ordered W₀.₅Mo₀.₅Se₀.₅S₁.₅ (P3m1, #156) (temperature: 300) was studied in r2SCAN+rVV10, where its lattice thermal conductivity κ_L in the c direction at 300 K from the phonon BTE with the r2SCAN functional equals 1.05 W/m-K.
Within HSE06, Cs3CdGaTe4 (P212121) is found to have a computed direct band gap of 2.69 eV, a ρ of 4.28 g cm⁻³ and an E_compound − E_competing phases of 17 meV/atom.
Fe₃GdO₆ (Pnma, #62) was studied in HSE06, on the structure from r2SCAN, of the electrons alone, at long wavelengths, where its n (HSE06) equals 2.302 and its HSE06-calculated refractive-index anisotropy Δn equals 0.067.
Sr6PbFe4O10Cl6 (P-4m2) was studied in r2SCAN+U, where its cell volume per atom equals 18 Å^3/atom.
Within a fit to the RPA's screening (on r2SCAN's bands), rhombohedral aluminium carbide is found to have a screening wave vector of 1.33 Å⁻¹.
ordered Cd₀.₅Zn₀.₅SnSb₂ (I4̄, #82) was studied in Boltzmann equation in r2SCAN+rVV10, where its fractional contribution of intermode tunnelling to κ_ph at T = 300 K from the phonon Boltzmann equation in r2SCAN equals 1.13 % and its r2SCAN BTE mode-averaged phonon linewidth normalized by frequency at 300 K equals 1.18 %.
antimony(III) telluride (Sb₂Te₃) (Pnma, #62) (temperature: 600, bands: hse06, carriers: electrons, doping: 19) was studied in r2SCAN's bands fitted to HSE06's (with spin-orbit coupling), where its SOC-included HSE06 gap of the input bands equals 0.66 eV.
Fe₄Ni₃ (P1̄, #2) was studied in r2SCAN, where its cell volume per atom equals 11 Å^3/atom.
Au₃Cs (R3̄m, #166) was studied in r2SCAN+rVV10, where its cell volume per atom equals 30 Å^3/atom.
B₂O₄₇Si₁₈Zn₈ (C2, #5) was studied in r2SCAN, where its bulk modulus K equals 38 GPa.
Within perturbation theory (r2SCAN), stolzite (PWO) (temperature: 900, bands: hse06, carriers: electrons, doping: 19) is found to have a high-frequency dielectric constant used as input to AMSET of 4.6.
Within r2SCAN with the gap of HSE06, with independent particles, BaSrC4 (Cmmm) is found to have a k_film(193 nm) of 0.50 and a thin-film refractive index (n) at λ = 193 nm of 2.13.
Within r2SCAN, Cu₃Lu₄Sn₄Zn (P4̄3m, #215) is found to have a magnetic moment of 0.0 μ_B/atom.
Within r2SCAN, InMgNaPbSe₄ (P2/m, #10) is found to have a ρ of 5.83 g cm⁻³, an atomization energy per atom of 3.27 eV/atom and a density of states at the Fermi level of 0.009 per eV per atom.
Within r2SCAN, BaGa2Si4 (Cmcm) (no spin) is found to have a ΔE_f of -0.3 eV/atom.
The (101̄3) facet of N₃Y₂Zr (P3̄m1, #164) was studied in r2SCAN, where its surface energy per unit area equals 1.6 J/m².
Within r2SCAN, for the best-conducting or the mean polarisation, GaIn₆ (Pbcm, #57) is found to have a ħω_p of the lowest plasmon (most conductive polarisation or polarisation average) of 11.34 eV.
Within r2SCAN+D4, ordered Ta₀.₅Nb₀.₅OI₂ (P1, #1) is found to have a ΔE_f of -1.5 eV/atom.
Within r2SCAN, AgAlTe₃ (Pnma, #62) is found to have a bulk modulus K of 30 GPa.
Hf₅N₅O₂ (C2/m, #12) was studied in r2SCAN, where its cell volume per atom equals 12 Å^3/atom.
CdSiSr₄ (P2₁/m, #11) was studied in r2SCAN, where its ρ equals 3.72 g cm⁻³, its E_compound − E_competing phases equals 34 meV/atom, its atomization energy per atom equals 2.47 eV/atom and its density of states at the Fermi level equals 0.52 per eV per atom.
The (102̄) facet of CoFeSi₂ (P2₁, #4) was studied in r2SCAN, where its surface energy per unit area equals 2.3 J/m².
Be₅Pt (F4̄3m, #216) was studied in r2SCAN, where its magnetic moment equals 0.0 μ_B/atom.
Al₂Ni₃Zn (P4/mmm, #123) was studied in r2SCAN, where its ΔE_f equals -0.5 eV/atom.
Mn₄N₅Ni (I4/m, #87) was studied in r2SCAN, where its magnetic moment equals 0.0 μ_B/atom.
ErLi₅O₄ (P2/c, #13) was studied in r2SCAN (remark: 4f moments left out), where its magnetic moment equals 0.0 μ_B/atom.
AsPRu (Pmn2₁, #31) (temperature: 300) was studied in Boltzmann equation in r2SCAN, where its r2SCAN direction-averaged lattice thermal conductivity κ_L at 300 K equals 32.5 W/m-K, its smallest principal value of the lattice thermal conductivity tensor at 300 K from the Boltzmann transport equation with r²SCAN equals 30.84 W/m-K, its max-to-min anisotropy ratio of the phonon thermal conductivity at 300 K from r²SCAN BTE calculations equals 1.09, its r2SCAN BTE mode-averaged phonon linewidth normalized by frequency at 300 K equals 0.40 % and its fractional contribution of intermode tunnelling to κ_ph at T = 300 K from the phonon Boltzmann equation in r2SCAN equals 0.00 %.
Within r2SCAN, FeRu₃Si₆ (Pbcn, #60) is found to have a ρ of 6.63 g cm⁻³, an E_compound − E_competing phases of 29 meV/atom and an atomization energy per atom of 5.66 eV/atom.
Within Boltzmann equation in PET-MAD, on a structure that the potential relaxed and DFT didn't, Cu₂O₁₁Ta₄ (C2/c, #15) (temperature: 300) is found to have a coherence fraction κ_C/κ_L at 300 K (MLIP, BTE) of 47.12 %, a MLIP-BTE ratio of four-phonon to total scattering for heat-conducting modes at T = 300 K of 10.4 %, a phonon mean free path at 50% cumulative lattice thermal conductivity at 300 K (BTE, machine-learning potential) of 1.8 nm, a κ_L along a at 300 K (MLIP, BTE) of 1.37 W/m-K, a MLIP-based phonon thermal conductivity in the b direction at 300 K from Boltzmann transport theory of 1.29 W/m-K and a MLIP-based BTE lattice thermal conductivity along c at 300 K of 1.84 W/m-K.
Within r2SCAN, the (112) facet of As₄CuLaTh₂ (I4̄2d, #122) (remark: may be polar) is found to have a surface energy per unit area of 1.1 J/m².
Measurements on W2N (Fm-3m) find a formation enthalpy of -17 kcal/mol (298 K). Within r2SCAN, ditungsten nitride (W₂N) (P6₃/mmc, #194) is found to have a ΔE_f of -0.2 eV/atom.
Within LDA, B₈CaHf₃ (P6/mmm, #191) is found to have a ρ of 9.17 g cm⁻³, an E_compound − E_competing phases of 19 meV/atom and a density of states at the Fermi level of 0.18 per eV per atom.